compound; space group; case; method; calculated bandgap [eV]
Hf6CoPd2(010); Amm2; thickness t = 20.6 Å; DFT-HSE06; 0.0
TaNb2VC2(11-20); P3m1; thickness t = 7.7 Å; HISS+SOC; 0.0
RbSbF3Br; P-1; -; r²SCAN+D4; 4.2
CsReCl6(11-20); R-3; thickness t = 9.3 Å; DFT-HSE06; 1.1
RhCu2(0001); P-3m1; thickness t = 18.8 Å; HSE12s; 0.0
Sc4RhGa3; -; (110) surface slab, roughly 9 Å in thickness, outermost Ga sites occupied by Al; DFT-HSE06; 0.0
HfNbAg; P4/nmm; -; HSEsol; 0.0
NbNiSn(110); F-43m; thickness t = 6.3 Å; optB86b-vdW; 0.0